According to r2SCAN, a neutral Zn vacancy in ZnZr4N3 (P63/mmc) (Zn-rich) has an E_f of 2.03 eV. At the r2SCAN level, a neutral Zn vacancy in HfAu2Zn (Fm-3m) (Zn-rich) shows an E_f of 1.27 eV. According to r2SCAN, the neutral point defect Va_O in trigonal Ta2Ni4O9 (P-3c1) (oxygen-rich environment) has an E_f of 5.10 eV. According to r2SCAN, the neutral point defect Va_N in hexagonal InLu4N3 (P6_3/mmc) (nitrogen-rich environment) has an E_f of 4.86 eV. At the r2SCAN level, the neutral point defect Va_S in monoclinic HgAg2GeS4 (Pc) (sulfur-rich environment) shows an E_f of 1.51 eV. According to r2SCAN, the neutral point defect Va_Ga in rhombohedral Ga2Zr5C3 (R-3m) (gallium-rich environment) has an E_f of 2.43 eV. At the r2SCAN level, the neutral point defect Va_O in tetragonal CaMoO4 (calcium molybdate) (P4/nbm) (oxygen-rich environment) shows an E_f of 4.85 eV. According to r2SCAN, the neutral point defect Va_Na in orthorhombic Ga5Au3Na2 (Cmc2_1) (sodium-rich environment) has an E_f of 1.20 eV. According to r2SCAN, the neutral point defect Va_In in Heusler InZrAu2 (indium-rich environment) has an E_f of 0.73 eV. At the r2SCAN level, the neutral point defect Va_O in orthorhombic BaKAsO4 (Pnma) (oxygen-rich environment) shows an E_f of 3.00 eV. According to r2SCAN, a neutral O vacancy in Sm2PtO4 (Cmce) (O-rich) has an E_f of 3.50 eV. At the r2SCAN+rVV10 level, the neutral point defect Va_S in trigonal InSiS3 (P-31m) (sulfur-rich environment) shows an E_f of 2.84 eV. At the r2SCAN+U level, the neutral point defect Va_O in orthorhombic MgFe2O9P2 (Pnma) (oxygen-rich environment) shows an E_f of 3.11 eV. According to r2SCAN+rVV10, the neutral point defect Va_Zn in tetragonal Zn4CdSe4S (I-4) (zinc-rich environment) has an E_f of 3.73 eV. At the r2SCAN+rVV10 level, the neutral point defect Va_Cd in orthorhombic Zn4CdTe4Se (Imm2) (cadmium-rich environment) shows an E_f of 2.71 eV. At the r2SCAN level, the neutral point defect Va_S in hexagonal Mo3TlS3 (P6_3/m) (sulfur-rich environment) shows an E_f of 3.50 eV. At the r2SCAN+rVV10 level, the neutral point defect Va_Te in rhombohedral Ag2Te2Se (R-3m) (tellurium-rich environment) shows an E_f of 0.80 eV. At the r2SCAN level, the neutral point defect Va_N in monoclinic Zr5O2N (C2/c) (nitrogen-rich environment) shows an E_f of 3.84 eV. At the r2SCAN level, the neutral point defect Va_N in hexagonal MoTiN2 (P6_3/mmc) (nitrogen-rich environment) shows an E_f of 3.10 eV. According to r2SCAN+rVV10, the neutral point defect Va_S in rhombohedral Hf4TlS8 (R-3m) (sulfur-rich environment) has an E_f of 4.26 eV. At the r2SCAN level, the neutral point defect Va_Fe in trigonal CoFeSi (P-3m1) (iron-rich environment) shows an E_f of 1.03 eV. According to r2SCAN+rVV10, the neutral point defect Va_Cu in chalcopyrite copper gallium telluride (copper-rich environment) has an E_f of 0.11 eV. At the r2SCAN level, the neutral point defect Va_Zn in monoclinic Al2Zn2S5 (C2) (zinc-rich environment) shows an E_f of 4.12 eV. According to r2SCAN, the neutral point defect Va_O in CNGS (CNGS) (oxygen-rich environment) has an E_f of 4.93 eV.